First-principles data

| formula | space group | system | method | remark | result |
|---|---|---|---|---|---|
| Hf4CoSe8 | C2/m | - | HSE06 | doubtful: it includes the strain energy of another functional's geometry | E_f -1.40 eV/atom |
| RuGaF6 | R-3 | - | HSE06 | doubtful | hole conductivity effective mass (directional harmonic mean) 9.128 m0 |
| Ag2InGaSe4 | P-3m1 | - | SevenNet-0 (machine-learned potential) | - | elastic stiffness constant C11 47.03 GPa; elastic stiffness constant C12 31.59 GPa; elastic stiffness constant C13 33.24 GPa; elastic stiffness constant C33 168.6 GPa; elastic stiffness constant C44 -3.26 GPa |
| Ca3RuFe2O9 | P4/mmm | - | PBEsol+SOC | - | net magnetization 0.49 μB/atom |
| PbB2Se4 | I422 | - | MACE-MPA-0 (machine-learned potential) | - | elastic stiffness constant C44 17.19 GPa; Poisson's ratio νH in the Hill approximation 0.301; isotropic aggregate VP 3.479 km/s; isotropic aggregate VS 1.857 km/s; Debye temperature from elastic wave velocities 215.9 K |
| Mo3Pd | Pm-3n | - | PBEsol | - | E_f 0.06 eV/atom |
| Mn6InGa3Al2 | Cm | - | r2SCAN | - | E_f -0.17 eV/atom |
| GeSSe | I212121 | - | PET-OMAD-S (machine-learned potential) | - | incompressibility 19 GPa |
| Nb2TaMo6 | C2/m | - | SevenNet-l3i5 (machine-learned potential) | - | volume 16.6 Å3/atom |
| ordered GaTe0.5Se0.5 | P63mc | +0.8% biaxial strain parallel to (0001) | PET-OMat-S+D3(BJ) (machine-learned potential) | - | volume 27.5 Å3/atom |
| SrYMg4Co2 | Amm2 | on the lattice of SrYMg4Pt2 | LDA | - | net magnetization 0.00 μB/atom |
| Lu2ZrTaN4 | P2/m | - | PBEsol | - | volume 11.9 Å3/atom |
| Sr3TiFe2O9 | P4/mmm | ε_[110] = -0.8%, uniaxial | r2SCAN | - | a-axis length 3.853 Å; c lattice constant 11.61 Å; ρ 5.458 g/cc; mean nearest-neighbour distance 2.080 Å; minimum first-shell distance around Ti 1.926 Å; longest Ti bond length in the first coordination shell 1.971 Å |
| Cu4P6N12O | I-43m | - | MACE-MPA-0 (machine-learned potential) | - | volume 11.2 Å3/atom |
| InAl4As4Sb | I-4m2 | +1.6% biaxial strain in the (001) plane | PBEsol | - | volume 25.5 Å3/atom |
| V6CoPd | Pm-3 | - | r2SCAN | - | a-axis length 4.707 Å; ρ 7.501 g/cc; mean nearest-neighbour distance 2.379 Å |